{"formula": "BiSbSeTe2", "sg": "Cm", "xc": "MACE-MPA-0+D3(BJ) (machine-learned potential)", "volume [Å³ per atom]": 31.0}
{"formula": "Sn2SeO3", "sg": "R-3m", "xc": "SevenNet-l3i5 (machine-learned potential)", "volume [Å³ per atom]": 17.5}